Simulation summary

* TaS2H (space group R3m, rhombohedral), nanosheet, 1-layer-thick film: r2SCAN+D3(BJ) cleavage energy E_cl 0.4 J m-2
* ScBr3 (space group R-3, rhombohedral), nanosheet, 1-layer-thick film: HSE06+D3 cleavage energy E_cl 0.1 J m-2
* ScHCl (space group R-3m), sheet, 2 layers: rVV10 cleavage energy E_cl 0.3 J m-2
* MoVTe4 (space group Cm), sheet, 1 layer: r2SCAN+D3(BJ) cleavage energy E_cl 0.5 J m-2